* TiSiC2 in P3m1, #156, +1.5% equibiaxial strain in (0001): PBEsol strain component in the direction normal to (0001) -0.954 %
* Pd2Ni2GeSi3 in Pm, -0.5% biaxial strain in the (001) plane: LAK average DOS within approximately ±0.2 eV of the Fermi level 0.319 states/eV per atom
* TiGeSiO6 in P2, #3, -2% equibiaxial strain in (001): HSE06 computed min. direct gap 6.191 eV
* Ti3AlC2 in P63/mmc, +3% uniaxial strain along [11-20]: LDA computed band gap 0.00 eV; vs observed: unstrained Ti3AlC2 (MAX phase, P63/mmc): band gap 0 eV (a metal, no gap)
* Ge2V3C3Sn2 in P3m1, #156: MS2 net spin moment 0.56 μB per atom
* Al2GaYN4 in Cm, #8: PBEsol average nearest-neighbor distance at the 4-coordinate Y site 2.161 Å
* vanadium ditelluride (VTe2), 2D sheet: r2SCAN spin polarisation in the vicinity of the Fermi level 63.93 %
* AgScS2 in R3m, #160: PBEsol unit-cell parameter a 3.702 Å, c 20.28 Å, volumetric mass density 4.490 g/cc, average nearest-neighbour interatomic distance 2.481 Å